Calculated properties

Ni6AlSi (P4/mmm) by PBE => net magnetic moment 0.10 μB per atom
HfNF(100) (Pmn21), 6.6 Å slab by HSEsol => ionization potential 5.64 eV
marcasite-type FeP2 (Pnnm), (010) surface, 16.9 Å film by HSEsol (remark: doubtful) => ionization potential 5.89 eV
cubic ScN(001), 11.2 Å slab by PBE => electron affinity 3.52 eV
VNbO5 (Pmc21) by vdW-DF2 (remark: doubtful: it relaxed to a cell whose proportions differ from the given one's by over 8%) => mean electron effective mass 1.28 electron masses
Al6P4SbAs (Cm) by PBE0@PBE => theoretical band gap 2.39 eV
GeSb2Te4 (R3m), atomically thin sheet, 1 layer thick by rev-vdW-DF2 (remark: doubtful) => electron affinity 4.94 eV
TiPdSi2 (P21/m) by r²SCAN => shortest distance between two atoms 2.325 Å